DFT results

## indium gallium antimonide (In6GaSb7) (R3)
GAM results
volume: 37 Å³ per atom

## HfCo7 intermetallic (P-6m2)
MS-PBEl results
remark: doubtful: it includes the strain energy of another functional's geometry
formation energy: 0.0 eV per atom

## manganese aluminum boride (Mn3Al2B2) (Cmmm), no spin
RPA@PBEsol results
remark: doubtful: it includes the strain energy of another functional's geometry
energy relative to the ferromagnetic start: 44.03 meV per Mn atom

## zirconium titanium molybdenum nitride (Zr2TiMoN4) (P2/m)
PET-MAD-S 1.6 (machine-learned potential) results
remark: without LO-TO splitting
highest zone-center phonon frequency: 560 cm⁻¹

## potassium vanadium nitride (KVN2) (Fd-3m)
DFT (LDA) results
lowest optical phonon at the zone centre (negative if imaginary): -185.0 cm⁻¹

## In4NSb3 (R3m), at 3 GPa
DFT (r2SCAN) results
volume: 28 Å³ per atom

## Sc4RhCo2Hg intermetallic (R-3m), -2.4% biaxial strain in the (0001) plane
HSE12 results
computed band gap: 0.0 eV

## Nb2VSe4Te2 (P3m1)
vdW-DF results
net magnetic moment: 0.1 μB per atom

## C6H8FNTe2 (P41)
rVV10 results
formation energy: 0.0 eV per atom

## tin lead selenide (SnPb4Se5) (R-3m)
GFN1-xTB (tight binding) results
volume: 25 Å³ per atom

## yttrium gallium chloride (YGaCl6) (Fm-3m)
DFT (r2SCAN) results
formation energy: -1.8 eV per atom

## Sn2Pb5Si (Pmm2)
DFT (PBEsol) results
volume: 37 Å³ per atom

## TiO2 (Ama2), on the lattice of GeO2
DFT (PBEsol) results
remark: doubtful
mean electron effective mass: 2.27 electron masses
measured: unstrained TiO2 (anatase, I41/amd): electron mass = 1 m_e (approximate)

## CaZn2O3 (Immm)
rigid-ion Morse (force field) results
shear modulus (Hill average): 60.74 GPa
Young's modulus (Hill average): 159.2 GPa
Poisson's ratio (Hill average): 0.310
longitudinal speed of sound in a polycrystal: 6.365 km/s
transverse speed of sound in a polycrystal: 3.339 km/s
elastic Debye temperature: 498.2 K

## Pb3CdSSe3 (P4mm), -0.5% biaxial strain in the (001) plane
DFT (PBEsol) results
volume: 26 Å³ per atom

## indium gallium aluminum phosphide (In2Ga3Al2P7) (R3m)
hybrid DFT (HSE06) results
computed band gap: 1.9 eV